- on Mo(110), the step Mo(cyclo-C(CHCH₃)CHCHCHCHCH)(a) → Mo(a) + cyclo-C(CHCH₃)CHCHCHCHCH(a): rev-vdW-DF2 (remark: close to its periodic image, so may depend on the cell's size) Mo-C separation at the saddle point for the dissociating bond 2.98 Å, imaginary frequency of the transition state (magnitude, rigid slab) 37 cm-1, net charge on the adsorbate at the saddle point (Bader partitioning) -1.40 e, zero-point energy correction to the forward activation energy -0.01 eV